Calculated properties

With ωB97M-V//ωB97X-D3(BJ), we obtain for the removal of SH from gaseous Si(SH)2 to leave Si(SH) (remark: not checked against measurements) a ΔE_diss(0 K) of 3.61 eV. With ωB97M-V//ωB97X-D3(BJ), we obtain for the gas-phase dissociation Ru(dmpd) → Ru + dmpd (dmpd: 2,4-dimethylpentadienyl) (remark: not checked against measurements; an atom's spin-orbit lowering may be too small) a ΔE_diss(0 K) of 3.04 eV. Calculations on the removal of CO from gaseous Rh(CO)2 to leave Rh(CO) with CCSD(T)//ωB97X-D3(BJ) (remark: not checked against measurements) yield a ΔE_diss(0 K) of 1.48 eV. With PBE0-D3(BJ)//ωB97X-D3(BJ), we obtain for the gas-phase dissociation AlEtCl2 → AlEtCl + Cl (remark: not checked against measurements) a ΔE_diss(0 K) of 4.96 eV.